DFT results

Q: What does PBEsol give for rhombohedral NbZrMoN2 (space group R3m)?
A: The formation energy is -1.14 eV/atom.